1. RuO2 (space group P42/mnm), C migration by the interstitial mechanism, at the highest saddle for diffusion in three dimensions, C next to 2 O: DFT (r2SCAN) (remark: run without spin, though r2SCAN would give the crystal moments) vibrational quantum of C for the lower of two modes orthogonal to the reaction coordinate (rigid host) 118 meV, higher vibrational energy ħω of C perpendicular to the migration path (host atoms fixed) 146 meV
2. hexagonal Ti2AlN (space group #194), migration of the C interstitial, at rest C takes a site of N and pushes that atom out, at the highest saddle for diffusion within the (001) plane, C next to 3 Al and 2 Ti: DFT (r2SCAN) vibrational quantum of C for the lower of two modes orthogonal to the reaction coordinate (rigid host) 30 meV, higher vibrational energy ħω of C perpendicular to the migration path (host atoms fixed) 96 meV
3. hexagonal Hf (space group #194), migration of the C interstitial, at the highest saddle for diffusion in three dimensions, C next to 5 Hf: DFT (r2SCAN) vibrational quantum of C for the lower of two modes orthogonal to the reaction coordinate (rigid host) 54 meV, higher vibrational energy ħω of C perpendicular to the migration path (host atoms fixed) 93 meV
4. hexagonal ZrB2 (space group #191), C bound to the B vacancy, C next to 3 B: DFT (r2SCAN) lowest of the three local vibrational mode energies of C (host atoms fixed) 59 meV, C LVM energy (middle of 3 modes, fixed host) 68 meV, highest vibrational mode energy ħω of C (host atoms fixed) 68 meV